When MgAl2Te2Se2 (P1) is calculated with r²SCAN+rVV10 and r²SCAN, the frequency of the most intense IR-active phonon is 286 cm⁻¹, the I_IR of the strongest band is 367 km/mol, the total intensity of the IR-active modes is 2254 km/mol and the highest polar longitudinal optical phonon frequency is 379 cm⁻¹.

When kravtsovite (PdAg2S) is calculated with r²SCAN with spin–orbit coupling (remark: The undoped crystal's own electrons and holes change the coefficient by 10 μV/K or more up to 10²¹ per cm³ at 300 K, up to 10²¹ at 600 K and up to 10²¹ at 900 K, and the second set's often at heavier doping and lower temperature too. Those values, of which some even have their sign reversed, hang on the overlap, and on giving electrons and holes the same relaxation time. r2SCAN can close a real gap. HSE06 gives these bands no gap), the intrinsic σ/τ at 300 K is 94 ×10¹⁸ per Ω m s, the intrinsic σ/τ at 600 K is 94 ×10¹⁸ per Ω m s and the intrinsic σ/τ at 900 K is 95 ×10¹⁸ per Ω m s.

When SnSb2Te4 (R-3m) is calculated with HSE06 with spin–orbit coupling, the undoped thermopower S at 300 K with relaxation time inversely proportional to the DOS is 43 uV/K, the undoped thermopower S at 600 K with relaxation time inversely proportional to the DOS is 1 uV/K and the undoped thermopower S at 900 K with relaxation time inversely proportional to the DOS is -8 uV/K.

We ran DFT (r2SCAN) on La3Cu3Sb4 (I-43d) and found that its thermal expansion contribution to the band gap temperature coefficient at 300 K is -0.01 meV/K, its zero-point lattice expansion (ZPLE) contribution to the band gap ZPR is -1 meV and its thermal expansion (TE) correction to the static-lattice bandgap at 300 K is -5 meV.